| formula | space group | case | method | result |
|---|---|---|---|---|
| Fe<sub>2</sub>PtPdNi<sub>2</sub> | P4/mmm | (101)-oriented surface, 10.2 Å film | r2SCAN | vacuum work function 4.51 eV |
| Ca2Zn2CuAl | Cmcm | - | r2SCAN | electronic density of states near the Fermi level (within about 0.4 eV) 0.432 states/eV per atom; arithmetic mean of the Voigt and Reuss shear moduli 37.18 GPa; modulus of elasticity (Hill average) 92.43 GPa; Poisson's ratio (Voigt–Reuss–Hill average) 0.243; longitudinal sound velocity v<sub>l</sub> (polycrystalline) 5.024 km s⁻¹; v<sub>t</sub> (polycrystal) 2.927 km s⁻¹ |